DFT results

TiMnAs [P-62m], spins parallel by LDA → spin polarisation of the electronic states near the Fermi level 7.39 %, largest local spin magnetic moment μ_spin 0.387 μ_B
Pd2Ni12CuAg [Cmmm, #65] by PBEsol → spin polarisation of the electronic states near the Fermi level -60.22 %, largest local spin magnetic moment μ_spin 0.652 μ_B